DFT results

## wurtzite GaN, rhenium-on-gallium substitution, charge +1, spin 1/2, about Cs symmetry, nucleus: Ga with 4 N at 1.93 to 1.97 Å, 3.15 Å from the atom with the most spin
DFT-HSE06 results
remark: the sign means little, as η is near 1
nuclear quadrupole coupling constant (NQCC) of gallium-69: 9.57 MHz
asymmetry of the EFG tensor: 0.93

## beta-Ga2O3 in C2/m, Sr on Ga's site, charge 0, spin 1/2, on the Ga site with 6 O at a mean 2.00 Å, about C1 symmetry, nucleus: Ga with 6 O at 1.93 to 2.08 Å, 3.25 Å from the atom with the most spin
DD-PBE0 on HSE06 geometries results
remark: a lower, rearranged state exists
nuclear quadrupole coupling constant (NQCC) of gallium-69: 9.44 MHz
spin density integrated over the atom's Voronoi cell: -0.003 electrons